Calculated properties

| Formula | Space group | System | Theory | Remark | Result |
|---|---|---|---|---|---|
| PuTc<sub>2</sub>Ge<sub>2</sub>C | P4/mmm | - | r2SCAN | - | distance between the nearest technetium and carbon atoms 2.08 angstrom; shortest Ge–Ge distance 2.41 angstrom; distance between the nearest plutonium and carbon atoms 2.72 angstrom |
| Sr<sub>7</sub>YbIr<sub>2</sub>O<sub>12</sub> | R32 | 193Ir Mössbauer effect | r2SCAN | - | iridium isomer shift referenced to metallic iridium -1.25 mm/s |
| Tl<sub>4</sub>BiPa<sub>3</sub>O<sub>12</sub> | Im-3m | - | r2SCAN | - | heat of formation -2.42 eV atom⁻¹ |
| Rb<sub>2</sub>Bi<sub>2</sub>O<sub>5</sub> | P1 | - | r2SCAN shifted to the HSE06 gap | - | 589 nm index of refraction with vibration direction nearly normal to (001) 1.91; index of refraction at 589 nm along a principal axis tilted 22° from b 2.02; index of refraction at 589 nm along a principal axis tilted 7° from a 2.03 |
| SrLaGa<sub>4</sub> | P6/mmm | - | r2SCAN | - | interband part of Im ε(ω) at a photon energy of 0.5 eV 23; interband part of Im ε(ω) at a photon energy of 0.75 eV 18; interband part of Im ε(ω) at a photon energy of 1 eV 20; interband part of Im ε(ω) at a photon energy of 1.25 eV 25; interband part of Im ε(ω) at a photon energy of 1.5 eV 21; interband part of Im ε(ω) at a photon energy of 2 eV 15 |
| Ni5RuPt4 | P4/mmm | - | r2SCAN | - | logarithmic volume derivative of the magnetic moment 1.39; hydrostatic bulk modulus 243 GPa |
| Y<sub>4</sub>Pd<sub>3</sub>Zn | Pmm2 | - | r2SCAN | - | elastic constant C<sub>44</sub> 35.3 GPa; elastic constant C<sub>55</sub> 18.7 GPa; elastic constant C<sub>66</sub> 36.7 GPa |
| Ba<sub>2</sub>GaSb<sub>2</sub> | C2/m | - | r2SCAN+rVV10 | - | reflectivity for light of wavelength 450 nm 36 %; reflectivity for light of wavelength 550 nm 38 %; reflectivity for light of wavelength 633 nm 35 %; reflectivity for light of wavelength 650 nm 34 % |
| Y2ScZrP4 | P2/m | - | r2SCAN | - | mean Bader charge on yttrium atoms 1.80 e; mean Bader charge on scandium atoms 1.71 e; mean Bader charge on zirconium atoms 1.87 e; mean Bader charge on phosphorus atoms -1.80 e |
| AcPuN<sub>2</sub>Br | P2<sub>1</sub>/m | - | r2SCAN | - | distance between the nearest plutonium and nitrogen atoms 2.14 angstrom; distance between the nearest actinium and nitrogen atoms 2.47 angstrom; distance between the nearest plutonium and bromine atoms 3.18 angstrom |
| LiTl2TaS4 | C2 | - | r2SCAN+rVV10 | - | electric field gradient (EFG) V<sub>zz</sub> at lithium nuclei 0.162 ×10²¹ V/m²; lithium electric field gradient (EFG) asymmetry parameter 0.80; abs(C<sub>Q</sub>) for Li 0.157 MHz; frequency of the uppermost Li NQR line 0.087 MHz; electric field gradient (EFG) V<sub>zz</sub> at tantalum nuclei -10.1 ×10²¹ V/m²; tantalum electric field gradient (EFG) asymmetry parameter 0.62 |
| Au<sub>8</sub>In<sub>3</sub>Ga<sub>2</sub> | C2/m | - | r2SCAN | - | 400–700 nm absorption cross section per volume of a sphere in water in the small-particle limit 14 μm²/μm³; 700–1350 nm absorption cross section per volume of a sphere in water in the small-particle limit 2.5 μm²/μm³ |
| C12H8AgAsF6N4S | P-1 | - | r2SCAN+rVV10 | - | mean Bader charge on silver atoms 0.69 e; mean Bader charge on carbon atoms 0.25 e; mean Bader charge on arsenic atoms 3.26 e; mean Bader charge on nitrogen atoms -0.99 e; mean Bader charge on hydrogen atoms 0.11 e; mean Bader charge on sulfur atoms 0.45 e |
| Cs3RuF7 | P4/mbm | - | r2SCAN | - | mean combined spin moment of each Ru atom and the polarization it induces 2 Bohr magnetons |
| SrCaAg | C2/m | - | r2SCAN | - | elastic constant C<sub>11</sub> 23.7 GPa; elastic constant C<sub>12</sub> 20.8 GPa; elastic constant C<sub>13</sub> 15.3 GPa; elastic constant C<sub>22</sub> 32.8 GPa; elastic constant C<sub>23</sub> 20.1 GPa; elastic constant C<sub>33</sub> 40.4 GPa |
| Y<sub>2</sub>RuAl | P4/mmm | - | r2SCAN | - | computed bandgap 0.00 eV |
| PtIn<sub>2</sub>Bi<sub>2</sub>Se<sub>2</sub> | C2/m | - | r2SCAN+rVV10 | - | product of resistivity and electron mean free path along the least favourable axis 52.7 ×10⁻¹⁶ Ω m² |
| K<sub>4</sub>PbCl<sub>6</sub> | R-3c | - | r2SCAN+rVV10 | - | barycentre of the filled part of the Cl 3p band referenced to the valence band edge E<sub>v</sub> -1.77 eV |
| TlC3H2S | P-1 | - | r2SCAN shifted to the HSE06 gap | - | index of refraction at 589 nm along a principal axis tilted 6° from a 2.48; index of refraction at 589 nm for light polarized almost perpendicular to the ac-plane 2.53; refractive index at 589 nm at 5° to the c axis 2.84 |
| LaBN<sub>2</sub> | R-3c | - | r2SCAN | - | band gap pressure coefficient -4.6 meV/GPa; computed band gap volume deformation potential 0.60 eV; computed volume deformation potential of the minimum direct band gap 0.60 eV; hydrostatic bulk modulus 131 GPa |
| V2Pd3Au2 | P-1 | - | r2SCAN | - | product of resistivity and electron mean free path along the least favourable axis 23.9 ×10⁻¹⁶ Ω m² |
| PdCu<sub>2</sub>Al<sub>4</sub> | I4/mmm | - | r2SCAN | - | interband part of Im ε(ω) at a photon energy of 0.5 eV 37; interband part of Im ε(ω) at a photon energy of 0.75 eV 16; interband part of Im ε(ω) at a photon energy of 1 eV 17; interband part of Im ε(ω) at a photon energy of 1.25 eV 16; interband part of Im ε(ω) at a photon energy of 1.5 eV 14; interband part of Im ε(ω) at a photon energy of 2 eV 28 |
| KPaSe<sub>2</sub>S | P4/mmm | - | r2SCAN+rVV10 | - | electric field gradient (EFG) V<sub>zz</sub> at selenium nuclei -2.60 ×10²¹ V/m²; selenium electric field gradient (EFG) asymmetry parameter 0.40; electric field gradient (EFG) V<sub>zz</sub> at sulfur nuclei -1.61 ×10²¹ V/m²; sulfur electric field gradient (EFG) asymmetry parameter 0.00; abs(C<sub>Q</sub>) for S 2.70 MHz; frequency of the uppermost S NQR line 1.35 MHz |
| NbMnP | Pnma | - | r2SCAN | metallic, and in good metals electrons carry most of the heat | Pugh's ratio B/G 1.54; longitudinal wave speed c<sub>L</sub> 6.82 km/s; sound velocity v<sub>T</sub> (shear mode) 4.02 km/s; average elastic wave velocity v<sub>m</sub> 4.46 km/s; T<sub>Debye</sub> 558 K; theoretical minimum κ<sub>L</sub> 1.5 W/(m K) |
| FeCoNiZn | F-43m | - | r2SCAN | - | number of 3d electrons per zinc atom in filled states 10; normalized first moment of the occupied Zn 3d projected density of states about E<sub>F</sub> -7.38 eV |
| BaMg<sub>4</sub>Ge<sub>3</sub> | P4/mmm | - | r2SCAN | - | average volume per atom 23.4 Å^3/atom |
| Hf4PdAg | P4/mmm | - | r2SCAN | - | colour parameter L* 79; a* value -6; CIELAB yellow-blue coordinate b* 3; chroma in the CIE L*a*b* colour space 7 |
| Mg<sub>4</sub>Ni | Ibam | - | r2SCAN | - | ε′(633 nm) -16; Im(ε) at 633 nm 18 |
| Cs<sub>2</sub>Rb<sub>3</sub>NaCl<sub>6</sub> | C2/m | - | r2SCAN+rVV10 | - | effective mass of holes in the b direction 9.6 mₑ; effective hole mass 3° away from the [101] direction 10 mₑ; effective hole mass 2° away from the [10−1] direction 16 mₑ |
| La<sub>2</sub>Ru<sub>2</sub>Zn<sub>15</sub> | R-3m | - | r2SCAN | - | reflectivity for light of wavelength 450 nm 57 %; reflectivity for light of wavelength 550 nm 64 %; reflectivity for light of wavelength 633 nm 67 %; reflectivity for light of wavelength 650 nm 67 % |
| KCmCl<sub>4</sub> | P-1 | - | r2SCAN+rVV10 | - | average volume per atom 27.8 Å^3/atom |
| VNi<sub>6</sub>Ge | P4/mmm | - | r2SCAN | - | T<sub>C</sub> 9.0 K; T<sub>MF</sub> 11 K; θ<sub>CW</sub> 11 K; spin-wave bandwidth 42 meV |